Computed values

We ran transition-state theory on rev-vdW-DF2//r2SCAN+rVV10 on the reaction Mo(cht)(CO)3 → Mo(cht)(CO)2* + CO* (Mo(cht)(CO)3 = tricarbonyl(cycloheptatriene)molybdenum) at a full inhibitor layer of aniline (bound by aniline → C6H6N* + ½ H2; 4.5 per nm²) on bare TiN(100) (1.78 nm² cell, gas at 10 Pa) (remark: not checked against measurements; from a constrained structure, not a true saddle; the final products' energy is unknown; the inhibitors move aside, over an unknown barrier; with estimated vibrations) and found that its log₁₀ of the net reaction rate per surface site (s⁻¹) at 150 °C, side reactions ignored is -58.4, its log₁₀ of the net reaction rate per surface site (s⁻¹) at 250 °C, side reactions ignored is -47.9 and its log₁₀ of the net reaction rate per surface site (s⁻¹) at 350 °C, side reactions ignored is -40.7.
When the reaction [C7H5O2]* + MoO2Cl2 → Cl* + [C7H5O2]MoO2Cl at a full inhibitor layer of benzoic acid (bound by PhCOOH + OH* → C7H5O2* + H2O; 3.4 per nm²), less one molecule per cell, on non-crystalline SiO2 with 4.1 surface OH groups per square nanometer (1.45 nm² of surface per supercell) is calculated with ωB97M-V//r2SCAN+rVV10 (remark: not checked against measurements; one patch of a glass that a learned potential made; the slab has a lower form), the reaction energy from the separated reactants to the separated products is 0.82 eV.
We ran transition-state theory on r2SCAN+rVV10 on tris(tert-butoxy)(hydroxy)silane adsorbed on a full inhibitor layer of aniline (bound by aniline → C6H6N* + ½ H2; 2.7 per nm²), less one molecule per cell, on bare W(110) surface (1.48 nm² periodic slab, gas held at 10 Pa) (remark: not checked against measurements; with estimated vibrations) and found that its log10 of the equilibrium fractional coverage by the intact molecule at 250 °C, ignoring reactions is -1.5.
When the reaction C4H9S* → C4H9* + S* at a full inhibitor layer of butanethiol (bound by BuSH → C4H9S* + ½ H2; 5.0 per nm²) on (2×1)-O/Mo(110) with 1/2 ML of O at 3-fold sites (1.82 nm² of surface per supercell) is calculated with transition-state theory on r2SCAN+rVV10 (remark: this method missed its lab check on layers' densities and losses; with estimated vibrations), the logarithmic forward prefactor log10(ν_f/s⁻¹) at 250 °C is 13.1 and the log10 of the forward rate constant in s⁻¹ at 250 °C is 3.6.
We ran transition-state theory on rev-vdW-DF2//r2SCAN+rVV10 on the reaction Ru(tmm)(CO)3 → C7H5O3Ru* + H* (by C-H scission; Ru(tmm)(CO)3 = tricarbonyl(trimethylenemethane)ruthenium) on bare Cu(110) surface (1.08 nm² periodic slab, gas held at 10 Pa) (remark: this method missed its lab check on sticking probabilities; a higher saddle may lie on the way; with estimated vibrations) and found that its decadic logarithm of the reverse reaction rate constant, k in s⁻¹, at 250 °C is 9.2 and its log10 of the probability of reaction per gas-surface collision at 250 °C is 0.0.
We ran rev-vdW-DF2//r2SCAN+rVV10 on an inhibitor layer of pinacolborane (bound by HBpin → BC6H12O2* + ½ H2) on bare Ru(0001) surface (1.57 nm² of surface per supercell) (remark: r2SCAN+rVV10 missed its lab check on layers' densities and losses) and found that its stepwise reaction energy per added molecule for a coverage increase from 0 to 0.6 molecules/nm² is -1.14 eV.
When the reaction O-H* + ZnEt2 → O-ZnEt* + C2H6 (ZnEt2 = diethylzinc) on amorphous HfO2 with 6.7 OH per nm² (1.19 nm² cell) is calculated with HSE06-D3(BJ)//r2SCAN+rVV10 (remark: not checked against measurements; one patch of a glass that a learned potential made), the ΔE_rxn (separated reactants → adsorbed products) is -2.28 eV, the reaction energy from the separated reactants to the separated products is -1.97 eV, the annealed-surface reaction energy, separated reactants to separated products is -2.07 eV and the energy of desorption of the volatile product is 0.31 eV.
We ran HSE06-D3(BJ)//r2SCAN+rVV10 on the reaction Si-H* + RuCp2 → Si-Ru(C5H5)* + CpH (RuCp2 = bis(cyclopentadienyl)ruthenium) on Si(110) surface with each topmost Si atom capped by one hydrogen atom (1.25 nm² of surface per supercell) (remark: r2SCAN+rVV10 missed its lab check on barriers) and found that its activation barrier from the adsorbed state is 2.52 eV and its energy of the transition state with respect to the separated reactants is 1.99 eV.
We ran transition-state theory on HSE06-D3(BJ)//r2SCAN+rVV10 on the reaction Mo(PhEt)2 → C16H19Mo* + H* (by C-H scission; Mo(PhEt)2 = bis(ethylbenzene)molybdenum) on wz-CoO(0001) with 5.7 bridging OH nm⁻², as a model of the native oxide on cobalt (1.40 nm² periodic slab, gas held at 10 Pa) (remark: r2SCAN+rVV10 missed its lab check on sticking probabilities; a lower path may exist; a spin crossing wasn't calculated; a structure isn't fully relaxed; the product can fall back, so it assumes a further step that takes 1 s; with estimated vibrations) and found that its log₁₀ of the net reaction rate per surface site (s⁻¹) at 150 °C, side reactions ignored is -27.9, its log₁₀ of the net reaction rate per surface site (s⁻¹) at 250 °C, side reactions ignored is -25.2, its log₁₀ of the net reaction rate per surface site (s⁻¹) at 350 °C, side reactions ignored is -23.4 and its log₁₀ of the net reaction rate per surface site (s⁻¹) at 450 °C, side reactions ignored is -22.1.
We ran transition-state theory on optB88-vdW//r2SCAN+rVV10 on SiCl4 adsorbed on Si0.5Ge0.5(100)-(2×1), with one H on each dimer atom (1.22 nm² cell, gas at 10 Pa) (remark: not checked against measurements; one random arrangement of the alloy) and found that its log10 of the equilibrium fractional coverage by the intact molecule at 250 °C, ignoring reactions is -8.3.
We ran HSE06-D3(BJ)//r2SCAN+rVV10 on RuO4 adsorbed on GaN(0001), with OH on three in four of the top Ga atoms and H2O on the rest (1.05 nm² cell) (remark: not checked against measurements; the polar slab has an unscreened field; the slab has a lower form) and found that its molecular ΔE_ads (negative for binding) is -0.45 eV.